Relaxed structures from a DFT study of Be on Al's site next to Y on Al's site in AlN (P63mc)

They can include metastable forms, forms that only their symmetry keeps from distorting, and reference structures, such as a clean host or a free molecule. Many lattices were held, and may come from another functional. Learned potentials proposed many of the starting structures, and made any amorphous part.

A supercell with the defect (78 Al, 1 Be, 80 N and 1 Y atoms, charge -1), relaxed in r2SCAN:
160
Lattice="-12.4285 0 0 6.2142 -5.3817 9.9579 -1.5536 13.4542 0" pbc="T T T"
Al -7.762 4.496 0.001
Al -1.56 4.495 0.003
Al -12.43 7.174 0.003
Al -9.321 7.179 0.002
Al -10.885 9.881 0
Al -7.775 9.871 0.002
Al -4.655 9.875 0.003
Al -1.543 9.884 0.002
Be -12.428 12.381 0.029
Al -6.215 12.556 -0.001
N -9.072 1.936 1.805
N -0.248 1.936 1.805
N -12.428 12.226 1.758
N -7.776 -0.897 1.906
N -4.662 -0.904 1.905
N -1.545 -0.894 1.906
N -6.166 1.797 1.895
N -3.157 1.799 1.896
N -10.873 4.472 1.898
N -7.73 4.533 1.897
N -4.664 4.492 1.892
N -1.59 4.533 1.899
N -9.311 7.156 1.902
N -6.206 7.194 1.894
N -3.128 7.172 1.896
N 0 7.156 1.902
N -10.843 9.787 1.902
N -1.584 9.787 1.904
N -7.767 9.862 1.903
N -4.663 9.871 1.903
Y -10.875 0.839 2.293
Al -7.701 0.911 2.481
Al -4.662 0.889 2.495
Al -1.621 0.913 2.481
Al -9.269 3.636 2.483
Al -6.206 3.59 2.482
Al -3.118 3.594 2.482
Al -0.051 3.637 2.482
Al -10.871 6.271 2.488
Al -7.746 6.298 2.494
Al -4.669 6.277 2.489
Al -1.571 6.3 2.492
Al -9.303 8.94 2.498
Al -3.131 8.948 2.497
Al 0.001 8.95 2.482
Al -6.211 8.978 2.492
Al -10.869 11.574 2.455
Al -1.559 11.575 2.456
Al -7.774 11.654 2.489
Al -4.656 11.659 2.49
N -9.323 -1.806 4.375
N -6.215 -1.802 4.394
N -3.107 -1.799 4.395
N 0.001 -1.804 4.376
N -7.763 0.898 4.387
N -4.661 0.894 4.394
N -1.559 0.9 4.387
N -9.314 3.593 4.388
N -6.213 3.586 4.386
N -3.111 3.589 4.387
N -0.005 3.593 4.388
N -7.759 6.283 4.392
N -4.668 6.278 4.388
N -1.559 6.283 4.392
N 1.556 6.275 4.388
N -9.31 8.96 4.401
N -6.214 8.971 4.389
N -3.121 8.963 4.401
N 0 8.96 4.387
N 1.554 0.891 4.546
Al -7.776 -0.901 4.966
Al -4.661 -0.899 4.976
Al -1.546 -0.899 4.966
Al 1.554 -0.919 5.006
Al -9.312 1.8 5.007
Al -6.213 1.795 4.983
Al -3.111 1.796 4.982
Al -0.009 1.8 5.007
Al -7.761 4.491 4.986
Al -4.665 4.487 4.984
Al -1.56 4.489 4.982
Al 1.555 4.481 4.978
Al -9.315 7.165 4.987
Al -6.212 7.183 4.998
Al -3.117 7.169 4.989
Al 0 7.17 4.981
Al -7.759 9.858 5.001
Al -4.671 9.861 5.001
Al -1.556 9.858 4.971
Al 1.555 9.858 4.971
N -6.203 -3.597 6.906
N -3.118 -3.595 6.907
N 0.001 -3.593 6.868
N 3.106 -3.593 6.868
N -7.774 -0.896 6.868
N -4.661 -0.892 6.868
N -1.547 -0.894 6.867
N 1.553 -0.919 6.902
N -6.212 1.793 6.88
N -3.11 1.796 6.879
N -0.015 1.806 6.901
N 3.123 1.806 6.901
N -7.762 4.488 6.879
N -4.665 4.485 6.878
N -1.557 4.487 6.88
N 1.554 4.483 6.879
N -9.317 7.164 6.878
N -6.213 7.186 6.885
N -3.114 7.165 6.879
N 0 7.168 6.88
Al 1.554 0.897 7.444
Al -6.215 -1.787 7.456
Al -3.106 -1.786 7.455
Al -0.005 -1.803 7.472
Al 3.111 -1.804 7.473
Al -7.764 0.897 7.474
Al -4.661 0.898 7.47
Al -1.558 0.898 7.473
Al -6.214 3.59 7.477
Al -3.113 3.592 7.473
Al -0.003 3.597 7.478
Al 3.115 3.598 7.479
Al -7.749 6.284 7.507
Al -4.679 6.282 7.507
Al -1.561 6.28 7.477
Al 1.559 6.277 7.476
Al -3.102 8.958 7.459
Al 0 8.965 7.463
Al 3.101 8.957 7.458
Al -6.214 8.944 7.577
N -1.527 -4.495 9.34
N 4.633 -4.495 9.34
N -6.222 -1.76 9.341
N -3.098 -1.76 9.34
N 1.553 -4.489 9.358
N -0.003 -1.797 9.37
N 3.109 -1.797 9.371
N -4.659 0.899 9.37
N -1.551 0.906 9.367
N 1.552 0.899 9.356
N 4.657 0.902 9.369
N -6.215 3.578 9.372
N -3.108 3.587 9.368
N 0.001 3.6 9.374
N 3.106 3.594 9.371
N -7.737 6.279 9.375
N -4.691 6.277 9.375
N -1.562 6.282 9.376
N 1.561 6.284 9.375
N -4.66 -4.487 9.496
Al -6.265 -3.563 9.904
Al -3.057 -3.563 9.904
Al -4.66 -0.9 9.948
Al 1.552 -0.894 9.95
Al 3.153 7.171 9.95
Al 0.006 -3.594 9.956
Al 3.1 -3.594 9.956
Al 0.004 1.802 9.951
Al 3.102 1.801 9.952
Al -3.154 7.17 9.95
